monoclinic HfO$_{2}$, hafnium–oxygen divacancy (V$_\text{Hf}$–V$_\text{O}$), charge -2, on the O site with 3 Hf at 2.04 to 2.14 Å, atom: O with 2 Hf at 1.93 to 2.00 Å, 2.1 Å from the defect by DFT (r2SCAN) -> net Bader charge on O in the ground state -1.21 e, shift in the QTAIM atomic charge of O from its value in the defect-free crystal 0.08 e
InN (P6$_{3}$mc, no. 186), I$_{1}$ stacking fault on (0001), image separation of 49 Å by HSE06 on r2SCAN geometries -> calculated BGN 0.032 eV, ΔE$_{v}$ relative to the perfect crystal 0.017 eV, conduction band minimum relative to that of the pristine bulk -0.015 eV, calculated band gap of the perfect crystal 0.679 eV